MgScS2 (R-3m) by HISS → Debye temperature from elastic wave velocities 559.0 K
ordered Zn0.5Hg0.5Se (Cm) by Stillinger-Weber (force field) → Debye temperature from elastic wave velocities 204.4 K